Compound  Symmetry  Method  Remark  Net magnetic moment [μB per atom]
cubic Rb2NaSbCl6  Fm-3m, cubic  r2SCAN+rVV10  -  0.0
Rb2PdF5  P4/mmm  r2SCAN+rVV10  -  0.0
triclinic NiSn3Ge8Te12  P1, triclinic  r2SCAN+rVV10  -  0.0
cubic AgZn7In16O32  P-43m, cubic  r2SCANh  the magnetic order is undecided  0.0
orthorhombic Ba3Pd2Sn2  Pbcm, orthorhombic  r2SCAN meta-GGA  -  0.0
AcVO4  I41/amd  r2SCAN+U  -  0.0
monoclinic In10SnS14  Pm, monoclinic  r2SCAN meta-GGA  -  0.0
hexagonal ScWSi  P-62m, hexagonal  r2SCAN meta-GGA  the magnetic order is undecided  0.2